First-principles data

Calculations on CSe<sub>2</sub> in P4<sub>2</sub>/mnm with r2SCAN+D3(BJ) (remark: doubtful) yield a m<sub>h</sub>* (harmonic average over directions) of 1.171 m_0. With r2SCAN+D3(BJ)-ATM, we obtain for monoclinic Cu<sub>2</sub>SiS<sub>3</sub> (+3% biaxial strain parallel to (001), zero out-of-plane strain) a m<sub>h</sub>* (harmonic average over directions) of 0.876 m_0, an energy relative to the unstrained structure of 19.78 meV atom⁻¹ and an average in-plane stress (σ<sub>xx</sub> + σ<sub>yy</sub>)/2 (tensile > 0) of 5.701 GPa. With MS0, we obtain for Cd2Be3S5 in I-4m2 a m<sub>h</sub>* (harmonic average over directions) of 0.541 m_0. With r2SCAN+D3(BJ), we obtain for monoclinic AsFCl2 in Cm, no. 8 (at 4 gigapascals) (remark: doubtful: it relaxed to a cell whose proportions differ from the given one's by over 8%) a m<sub>h</sub>* (harmonic average over directions) of 1.175 m_0. With WC, we obtain for Cs<sub>2</sub>KHSe<sub>2</sub>O<sub>8</sub> in C2/m (remark: doubtful) a m<sub>h</sub>* (harmonic average over directions) of 5.774 m_0. With rev-vdW-DF2, we obtain for GeIBr<sub>2</sub> in C2/m (at a pressure of 1 GPa) (remark: doubtful) a m<sub>h</sub>* (harmonic average over directions) of 2.027 m_0. With TASK, we obtain for Mg5MnS6 in C2/m a m<sub>h</sub>* (harmonic average over directions) of 0.661 m_0 and a highest spin moment of any atom of 4.557 μ_B. Calculations on cinnabar-type HgSe (shear strain of +2.4% between the [11-20] and [1-100] directions) with r2SCAN+rVV10 yield a m<sub>h</sub>* (harmonic average over directions) of 0.882 m_0, an optical transition energy (median) of 3.695 eV, an energy relative to the unstrained structure of 0.719 meV atom⁻¹ and a shear component of the stress tensor of 0.364 GPa. Experiment gives unstrained HgSe (zinc blende, F-43m) a hole mass of 0.78 m_e (single value). With r²SCAN, we obtain for tetragonal scheelite LuNbO<sub>4</sub> a m<sub>h</sub>* (harmonic average over directions) of 2.060 m_0. Calculations on CdMnSe<sub>2</sub> in Cm (+1.6% biaxial strain parallel to (001), zero out-of-plane strain) with mBJ (remark: doubtful) yield a m<sub>h</sub>* (harmonic average over directions) of 0.655 m_0. With PBEsol, we obtain for Mg<sub>4</sub>SnO<sub>5</sub> in I4 a m<sub>h</sub>* (harmonic average over directions) of 1.047 m_0. With PBEsol, we obtain for GeSi<sub>13</sub> in Cm ([010] axis strained uniaxially by -1.6%) (remark: doubtful: the gap is so narrow that the bands may be inverted) a m<sub>h</sub>* (harmonic average over directions) of 0.213 m_0. With rev-vdW-DF2, we obtain for RuO<sub>4</sub> in C2/c (at a pressure of 3 GPa) (remark: doubtful) a m<sub>h</sub>* (harmonic average over directions) of 1.909 m_0. Calculations on K<sub>3</sub>SbO<sub>4</sub> in P-43n ((001) in-plane biaxial strain of -4.5%) with PBEsol (remark: doubtful) yield a m<sub>h</sub>* (harmonic average over directions) of 4.282 m_0. Calculations on Mg2ZnO3 in I4/mmm (-1% biaxial strain in the (100) plane) with LDA (remark: doubtful) yield a m<sub>h</sub>* (harmonic average over directions) of 0.807 m_0. Calculations on chalcopyrite ZnSiP<sub>2</sub> in I-42d (-2.4% biaxial strain parallel to (110), zero out-of-plane strain) with r²SCAN yield a m<sub>h</sub>* (harmonic average over directions) of 0.288 m_0, an energy relative to the unstrained structure of 16.62 meV atom⁻¹ and an average in-plane stress (σ<sub>xx</sub> + σ<sub>yy</sub>)/2 (tensile > 0) of -6.166 GPa. In experiments on unstrained ZnSiP2 (I-42d), the hole mass is 0.4 m_e. With HSEsol, we obtain for MgAl<sub>2</sub>O<sub>4</sub> in R3m ([11-20] axis strained uniaxially by -2.4%) (remark: doubtful) a m<sub>h</sub>* (harmonic average over directions) of 1.782 m_0. Calculations on C<sub>20</sub>H<sub>17</sub>N<sub>3</sub>O<sub>3</sub> in P1 (at a pressure of 0.5 GPa) with rVV10 (remark: doubtful) yield a m<sub>h</sub>* (harmonic average over directions) of 8.739 m_0. With TASK, we obtain for Al<sub>7</sub>Sb<sub>5</sub>As<sub>2</sub> in R3m a m<sub>h</sub>* (harmonic average over directions) of 0.300 m_0. Calculations on C22H12S4 in P-1 (at 2 GPa) with SCC-DFTB+LJ (tight binding) (remark: doubtful) yield a m<sub>h</sub>* (harmonic average over directions) of 3.692 m_0. Calculations on C<sub>24</sub>H<sub>18</sub>NPS in P-1 (at a pressure of 1 GPa) with rVV10 yield a m<sub>h</sub>* (harmonic average over directions) of 3.744 m_0. With PBEsol, we obtain for orthorhombic ZnGeN<sub>2</sub> in Pna2<sub>1</sub> (+2.25% [100] uniaxial strain, lateral dimensions fixed) a m<sub>h</sub>* (harmonic average over directions) of 0.531 m_0, an energy relative to the unstrained structure of 5.193 meV atom⁻¹ and a uniaxial stress σ (positive in tension) of 7.016 GPa. Calculations on Nb<sub>2</sub>MoO<sub>8</sub> in Cmm2 ((001) in-plane biaxial strain of +3%) with WC yield a m<sub>h</sub>* (harmonic average over directions) of 2.452 m_0, an energy relative to the unstrained structure of 36.50 meV atom⁻¹ and an average in-plane stress (σ<sub>xx</sub> + σ<sub>yy</sub>)/2 (tensile > 0) of 13.41 GPa. Calculations on C<sub>10</sub>H<sub>6</sub>F<sub>6</sub>N<sub>2</sub>O<sub>2</sub> in P-1 (at a pressure of 2 GPa) with LDA yield a m<sub>h</sub>* (harmonic average over directions) of 3.282 m_0.